Calculated properties

With r²SCAN, we obtain for a (100)-oriented orthorhombic LaYO$_3$ surface (outermost layer 2 O, subsurface LaO, from the bulk band edges) an E$_{vac}$ − E$_{CBM}$ of 0.76 eV.

Calculations on P vacancy in chalcopyrite ZnSnP2 (space group I-42d) with DD-RSH-CAM yield a (0/1+) donor level above the valence band of 0.60 eV, a (0/1+) donor level below the conduction band of 1.15 eV, a (1−/0) acceptor level above the valence band of 1.00 eV and a (1−/0) acceptor level below the conduction band of 0.75 eV.

Calculations on a native hydrogen interstitial in β-KBH$_4$ with r2SCAN with HSE06 band edges yield a (0/1+) donor level above the valence band of 4.07 eV, a (0/1+) donor level below the conduction band of 3.33 eV, a (1−/0) acceptor level above the valence band of 4.43 eV and a (1−/0) acceptor level below the conduction band of 2.97 eV.

With HSE06, we obtain for a strontium antisite on the scandium site in Sr$_2$Sc$_2$(B$_2$O$_5$)(BO$_3$)$_2$ (space group P-1, no. 2) (remark: further charges may be stable) a (1−/0) acceptor level above the valence band of 0.79 eV and a (1−/0) acceptor level below the conduction band of 5.68 eV.

Calculations on the Ba-Pd-Al compound BaPdAl (space group P4/nmm, no. 129) with r2SCAN+rVV10 yield a monolayer strain on release from the crystal of -0.9 %, an interlayer distance in the bulk crystal of 8.97 Å and a shortest interlayer contact of 4.44 Å.

With r2SCAN+rVV10 with HSE06 band edges, we obtain for interstitial S in chalcostibite CuSbS2 (space group Pnma) (in the growth that favours it most) a defect formation energy ΔH$_D$,q (q = +2, E$_F$ = E$_V$) of 2.40 eV, a defect formation energy ΔH$_D$,q (q = +1, E$_F$ = E$_V$) of 2.23 eV, a defect formation energy ΔH$_D$,q (q = 0, E$_F$ = E$_V$) of 2.19 eV and a defect formation energy ΔH$_D$,q (q = -2, E$_F$ = E$_V$) of 4.25 eV.

With HSE06, we obtain for hydrogen in an interstitial position in c-Si a metastable (0/1+) donor level above the valence band of 0.95 eV, a metastable (0/1+) donor level below the conduction band of 0.20 eV, a metastable (1−/0) acceptor level above the valence band of 0.64 eV and a metastable (1−/0) acceptor level below the conduction band of 0.50 eV.

Calculations on a vacancy on the indium sublattice in Ba$_4$In$_2$Te$_2$Se$_5$ (space group P4/mbm, no. 127) with r2SCAN+rVV10 with HSE06 band edges yield a (1+/3+) transition level above the valence band of 0.12 eV, a (1+/3+) transition level below the conduction band of 2.54 eV, a (1−/1+) transition level above the valence band of 0.83 eV, a (1−/1+) transition level below the conduction band of 1.83 eV, a (3−/2−) triple acceptor level above the valence band of 1.54 eV and a (3−/2−) triple acceptor level below the conduction band of 1.12 eV.

Calculations on the (10-12) surface of Mg-Ga compound MgGa$_2$ (space group P6$_3$/mmc, no. 194) (outermost layer a half layer of Mg, subsurface Ga) with r²SCAN yield a surface energy of 0.90 J m⁻².

With r2SCAN+rVV10, we obtain for a randomly mixed alloy of CuGa(Te$_{0.25}$S$_{0.75}$)$_2$ (space group I-42d, no. 122) a mixing energy per atom (ΔE$_{mix}$) of 43.2 meV atom⁻¹, a regular solution parameter Ω of 0.460 eV per shared site, a ρ$_{calc}$ of 5.01 g cm⁻³ and a unit-cell volume increase over the Vegard value of 0.0 %.

With r²SCAN, we obtain for migration of the Pd$_{\mathrm{Ag}}$–V$_{\mathrm{Ag}}$ pair in fcc Ag an E$_{mig}$ for 3D diffusion of 1.01 eV, a maximum saddle-point energy of jumps in which the solute moves of 1.01 eV, a Q$_d$ of 1.87 eV, an E$_f$^vac of 0.86 eV and a dopant–vacancy binding energy (positive for a bound pair) of 0.00 eV. Measurements on Ag (Fm-3m) find an activation energy of diffusion of 238 kJ/mol (for Pd).

Calculations on potassium replacing barium in barium gallium oxide (BaGa$_4$O$_7$) (space group Pmn2$_1$, no. 31) with HSE06 (remark: further charges may be stable) yield a (1−/0) acceptor level above the valence band of 0.82 eV and a (1−/0) acceptor level below the conduction band of 3.76 eV.

With r2SCAN+rVV10, we obtain for a neutral vacancy on the tellurium sublattice in rhombohedral Bi$_2$Te$_3$ (6c site (0, 0, 0.21), under Te-rich conditions) a defect formation energy (no ionic relaxation) of 1.96 eV and a net moment change of 0.0 μB.

With r2SCAN+rVV10 with HSE06 band edges, we obtain for Sn on As's site in Sr3Si2As4 (space group C2/c) (site 8f at 0.25 0.2 0.28) a (0/1+) donor level above the valence band of 0.12 eV, a (0/1+) donor level below the conduction band of 1.38 eV, a (1−/0) acceptor level above the valence band of 0.91 eV and a (1−/0) acceptor level below the conduction band of 0.59 eV.

With HSE06, we obtain for the (01-12) surface of barium zirconium oxide (Ba$_4$ZrO$_6$) (space group R-3c, no. 167) (outermost layer a half layer of Ba, subsurface O, from the bulk band edges) a VBM depth below vacuum of 3.68 eV.

With HSE06, we obtain for Sc2Se3 (space group R-3m) a calculated single-layer band gap of 2.29 eV.